wurtzite ZnO with Cd on 8.33% of the cation sites, (0001) film at -1% biaxial strain, one quasi-random Zn44Cd4O48 cell, lowest unconstrained path found for polarization reversal in 48 formula units
functional: r²SCAN
remark: not checked against measurements
switching barrier Eb: 61.6 meV per formula unit

polar orthorhombic (Pca21) HfO2 with Y on 6.25% of the cation sites and compensating vacancies on 1.56% of the O sites, (111) film at +1% biaxial strain, one quasi-random Hf30Y2O63 cell, lowest unconstrained path found for polarization reversal in 32 formula units
functional: r²SCAN+rVV10
remark: not checked against measurements; the saddle is unconfirmed
switching barrier Eb: 42.0 meV per formula unit

wurtzite BeO with Zn on 33.3% of the cation sites, stress-free, one quasi-random Be32Zn16O48 cell, uniform polarization reversal through the layered hexagonal structure
functional: GGA-PBEsol
remark: not checked against measurements
switching barrier Eb: 255.3 meV per formula unit
end-point energy difference of the switching path (final minus initial) at fixed dopant arrangement: 0.9 meV per formula unit

wurtzite-type GaN with beryllium substituted on 16.7% and germanium on 16.7% of the cation sites, stress-free, one quasi-random Ga32Be8Ge8N48 cell, lowest unconstrained path found for polarization reversal in 48 formula units
functional: LDA
remark: not checked against measurements
switching barrier Eb: 104.8 meV per formula unit

wurtzite-type GaN with zinc substituted on 8.33% and silicon on 8.33% of the cation sites, (0001) film at +2% biaxial strain, one quasi-random Ga40Zn4Si4N48 cell, uniform polarization reversal through the layered hexagonal structure
functional: LDA
remark: not checked against measurements
switching barrier Eb: 451.1 meV per formula unit
end-point energy difference of the switching path (final minus initial) at fixed dopant arrangement: 0.5 meV per formula unit
c-axis spontaneous polarization, half the polarization change on switching: 130.3 μC/cm²

polar o-HfO2 with 6.25% of the cations replaced by In and 1.56% of the O sites left vacant as compensation, (111) film at +2% biaxial strain, one quasi-random Hf30In2O63 cell, uniform polarization reversal with oxygen crossing the cation planes, through Pbcm
functional: GGA-PBEsol
remark: not checked against measurements
switching barrier Eb: 195.6 meV per formula unit
end-point energy difference of the switching path (final minus initial) at fixed dopant arrangement: 13.0 meV per formula unit
c-axis spontaneous polarization, half the polarization change on switching: 71.0 μC/cm²

polar orthorhombic (Pca21) HfO2 with Ce on 12.5% of the cation sites, (111) film at +2% biaxial strain, one quasi-random Hf28Ce4O64 cell, uniform polarization reversal with the polar and spacer layers swapping roles
functional: HSE06 on r²SCAN+rVV10 geometries
remark: not checked against measurements; may be too low, as this method's own top may lie elsewhere; another path to the same state is lower
switching barrier Eb: 20.1 meV per formula unit

wurtzite ZnO with Ga on 4.17% of the cation sites and compensating vacancies on 2.08% of the cation sites, stress-free, one quasi-random Zn45Ga2O48 cell, lowest unconstrained path found for polarization reversal in 48 formula units
functional: GGA-PBEsol
remark: not checked against measurements
switching barrier Eb: 47.1 meV per formula unit

polar orthorhombic (Pca21) Hf0.5Zr0.5O2 with S on 1.56% of the anion sites, stress-free, one quasi-random Hf16Zr16O63S cell, lowest unconstrained path found for polarization reversal in 32 formula units
functional: LDA
remark: not checked against measurements
switching barrier Eb: 44.5 meV per formula unit

wurtzite AlN with Zn on 16.7% of the cation sites and Si on 16.7% of the cation sites, (0001) film at +1% biaxial strain, one quasi-random Al32Zn8Si8N48 cell, lowest unconstrained path found for polarization reversal in 48 formula units
functional: r²SCAN
remark: not checked against measurements
switching barrier Eb: 87.9 meV per formula unit

wurtzite ZnO with Na on 8.33% of the cation sites and Al on 8.33% of the cation sites, stress-free, one quasi-random Zn40Na4Al4O48 cell, uniform polarization reversal through the layered hexagonal structure
functional: LDA
remark: not checked against measurements
switching barrier Eb: 74.4 meV per formula unit
end-point energy difference of the switching path (final minus initial) at fixed dopant arrangement: 3.3 meV per formula unit
c-axis spontaneous polarization, half the polarization change on switching: 86.6 μC/cm²

polar orthorhombic (Pca21) ZrO2 with Ge on 3.12% of the cation sites and Sn on 3.12% of the cation sites, stress-free, one quasi-random Zr30GeSnO64 cell, uniform polarization reversal with the polar and spacer layers swapping roles
functional: r²SCAN
remark: not checked against measurements; the band's highest image may be no saddle
switching barrier Eb: 23.1 meV per formula unit

polar o-Hf0.5Zr0.5O2 with 12.5% of the cations replaced by Y and 3.12% of the O sites left vacant as compensation, (001) film at 0% biaxial strain, one quasi-random Hf14Zr14Y4O62 cell, lowest unconstrained path found for polarization reversal in 32 formula units
functional: r²SCAN+rVV10
remark: not checked against measurements
switching barrier Eb: 68.0 meV per formula unit

ZrO2 in the polar orthorhombic phase (space group Pca2_1, No. 29) with uncompensated V_O on 1.56% of O sites, (001) film at 0% biaxial strain, Zr32O63 cell, lowest unconstrained path found for polarization reversal in 32 formula units
functional: r²SCAN
remark: not checked against measurements; a path that begins at a vacancy wasn't tried
switching barrier Eb: 34.8 meV per formula unit

wurtzite-type GaN with lithium substituted on 8.33% and phosphorus on 8.33% of the cation sites, stress-free, one quasi-random Ga40Li4P4N48 cell, uniform polarization reversal through the layered hexagonal structure
functional: r²SCAN
remark: not checked against measurements
switching barrier Eb: 368.7 meV per formula unit
end-point energy difference of the switching path (final minus initial) at fixed dopant arrangement: 9.4 meV per formula unit
c-axis spontaneous polarization, half the polarization change on switching: 135.6 μC/cm²

wurtzite-type ZnO with sodium substituted on 4.17% and indium on 4.17% of the cation sites, stress-free, one quasi-random Zn44Na2In2O48 cell, uniform polarization reversal through the layered hexagonal structure
functional: r²SCAN+rVV10
remark: not checked against measurements
switching barrier Eb: 84.4 meV per formula unit
end-point energy difference of the switching path (final minus initial) at fixed dopant arrangement: 3.3 meV per formula unit
c-axis spontaneous polarization, half the polarization change on switching: 82.9 μC/cm²

HfO2:(La,H) in the polar Pca2₁ phase, 3.12% cation-site La and 1.56% anion-site H, stress-free, one quasi-random Hf31LaO63H cell, uniform polarization reversal through the tetragonal structure
functional: LDA
remark: not checked against measurements
switching barrier Eb: 77.4 meV per formula unit
end-point energy difference of the switching path (final minus initial) at fixed dopant arrangement: 13.3 meV per formula unit
c-axis spontaneous polarization, half the polarization change on switching: 54.1 μC/cm²

polar o-HfO2 co-doped on the cation sublattice with Si (6.25%) and Sn (6.25%), stress-free, one quasi-random Hf28Si2Sn2O64 cell, uniform polarization reversal through the tetragonal structure
functional: GGA-PBEsol
remark: not checked against measurements; the polar phase is strongly distorted; the tetragonal structure is distorted
switching barrier Eb: 21.9 meV per formula unit
end-point energy difference of the switching path (final minus initial) at fixed dopant arrangement: 9.8 meV per formula unit
c-axis spontaneous polarization, half the polarization change on switching: 35.1 μC/cm²

wurtzite-structure AlN with 6.25% anion-site occupancy by oxygen and 2.08% charge-compensating metal-site vacancies, (0001) film at -2% biaxial strain, Al47N45O3 cell, uniform polarization reversal through the layered hexagonal structure
functional: r²SCAN+rVV10
remark: not checked against measurements
switching barrier Eb: 566.6 meV per formula unit
end-point energy difference of the switching path (final minus initial) at fixed dopant arrangement: 0.0 meV per formula unit

polar orthorhombic (Pca21) HfO2 with Y on 6.25% of the cation sites and Nb on 6.25% of the cation sites, (001) film at -2% biaxial strain, one quasi-random Hf28Y2Nb2O64 cell, uniform polarization reversal through the tetragonal structure
functional: r²SCAN
remark: not checked against measurements
switching barrier Eb: 70.4 meV per formula unit
end-point energy difference of the switching path (final minus initial) at fixed dopant arrangement: -3.6 meV per formula unit
c-axis spontaneous polarization, half the polarization change on switching: 58.3 μC/cm²

polar o-HfO2 co-doped on the cation sublattice with Sc (6.25%) and V (6.25%), stress-free, one quasi-random Hf28Sc2V2O64 cell, uniform polarization reversal with the polar and spacer layers swapping roles
functional: GGA-PBEsol
remark: not checked against measurements; another path to the same state is lower
switching barrier Eb: 49.1 meV per formula unit

polar orthorhombic (Pca21) Hf0.5Zr0.5O2 with Tm on 6.25% of the cation sites and compensating vacancies on 1.56% of the O sites, stress-free, one quasi-random Hf15Zr15Tm2O63 cell, uniform polarization reversal with the polar and spacer layers swapping roles
functional: LDA
remark: not checked against measurements
switching barrier Eb: 43.5 meV per formula unit
end-point energy difference of the switching path (final minus initial) at fixed dopant arrangement: 16.7 meV per formula unit
c-axis spontaneous polarization, half the polarization change on switching: 51.5 μC/cm²

wurtzite AlN with Mg on 8.33% of the cation sites and Hf on 8.33% of the cation sites, (0001) film at 0% biaxial strain, one quasi-random Al40Mg4Hf4N48 cell, lowest unconstrained path found for polarization reversal in 48 formula units
functional: HSE06 on r²SCAN+rVV10 geometries
remark: not checked against measurements
switching barrier Eb: 78.0 meV per formula unit

polar o-Hf0.5Zr0.5O2 with 6.25% of the cations replaced by Er and 1.56% of the O sites left vacant as compensation, (111) film at 0% biaxial strain, one quasi-random Hf15Zr15Er2O63 cell, lowest unconstrained path found for polarization reversal in 32 formula units
functional: r²SCAN+rVV10
remark: not checked against measurements
switching barrier Eb: 42.5 meV per formula unit

polar o-ZrO2 with 6.25% of the cations replaced by La and 1.56% of the O sites left vacant as compensation, (001) film at +1% biaxial strain, one quasi-random Zr30La2O63 cell, uniform polarization reversal with the polar and spacer layers swapping roles
functional: r²SCAN+rVV10
remark: not checked against measurements
switching barrier Eb: 32.5 meV per formula unit
end-point energy difference of the switching path (final minus initial) at fixed dopant arrangement: 18.8 meV per formula unit
c-axis spontaneous polarization, half the polarization change on switching: 36.7 μC/cm²

polar o-ZrO2 co-doped on the cation sublattice with Ge (3.12%) and Ti (3.12%), stress-free, one quasi-random Zr30GeTiO64 cell, uniform polarization reversal through the tetragonal structure
functional: r²SCAN+rVV10
remark: not checked against measurements
switching barrier Eb: 26.1 meV per formula unit
end-point energy difference of the switching path (final minus initial) at fixed dopant arrangement: 4.3 meV per formula unit
c-axis spontaneous polarization, half the polarization change on switching: 48.1 μC/cm²

wurtzite-type AlN with indium substituted on 8.33% and yttrium on 8.33% of the cation sites, stress-free, one quasi-random Al40In4Y4N48 cell, uniform polarization reversal through the layered hexagonal structure
functional: r²SCAN
remark: not checked against measurements
switching barrier Eb: 272.8 meV per formula unit
end-point energy difference of the switching path (final minus initial) at fixed dopant arrangement: 4.6 meV per formula unit
c-axis spontaneous polarization, half the polarization change on switching: 125.2 μC/cm²

polar orthorhombic (Pca21) Hf0.5Zr0.5O2 with Sr on 3.12% of the cation sites and compensating vacancies on 1.56% of the O sites, (001) film at -2% biaxial strain, one quasi-random Zr16Hf15SrO63 cell, uniform polarization reversal with the polar and spacer layers swapping roles
functional: GGA-PBEsol
remark: not checked against measurements
switching barrier Eb: 60.7 meV per formula unit
end-point energy difference of the switching path (final minus initial) at fixed dopant arrangement: 26.2 meV per formula unit
c-axis spontaneous polarization, half the polarization change on switching: 55.5 μC/cm²

polar o-ZrO2 with 6.25% of the cations replaced by In and 1.56% of the O sites left vacant as compensation, (111) film at -2% biaxial strain, one quasi-random Zr30In2O63 cell, uniform polarization reversal with oxygen crossing the cation planes, through Pbcm
functional: LDA
remark: not checked against measurements
switching barrier Eb: 126.7 meV per formula unit
end-point energy difference of the switching path (final minus initial) at fixed dopant arrangement: 8.4 meV per formula unit
c-axis spontaneous polarization, half the polarization change on switching: 67.0 μC/cm²

wurtzite ZnO alloyed with Cd at 25% of the cation sites, (0001) film at -2% biaxial strain, one quasi-random Zn36Cd12O48 cell, uniform polarization reversal through the layered hexagonal structure
functional: LDA
remark: not checked against measurements
switching barrier Eb: 297.7 meV per formula unit
end-point energy difference of the switching path (final minus initial) at fixed dopant arrangement: 0.8 meV per formula unit
c-axis spontaneous polarization, half the polarization change on switching: 91.5 μC/cm²

polar orthorhombic (Pca21) Hf0.5Zr0.5O2 with La on 12.5% of the cation sites and compensating vacancies on 3.12% of the O sites, (001) film at 0% biaxial strain, one quasi-random Hf14Zr14La4O62 cell, lowest unconstrained path found for polarization reversal in 32 formula units
functional: r²SCAN+rVV10
remark: not checked against measurements; the saddle is unconfirmed
switching barrier Eb: 69.1 meV per formula unit

polar o-Hf0.5Zr0.5O2 co-doped on the cation sublattice with Mg (6.25%) and Nb (12.5%), stress-free, one quasi-random Hf13Zr13Nb4Mg2O64 cell, uniform polarization reversal through the tetragonal structure
functional: LDA
remark: not checked against measurements; the tetragonal structure is distorted
switching barrier Eb: 50.8 meV per formula unit
end-point energy difference of the switching path (final minus initial) at fixed dopant arrangement: -7.8 meV per formula unit
c-axis spontaneous polarization, half the polarization change on switching: 56.3 μC/cm²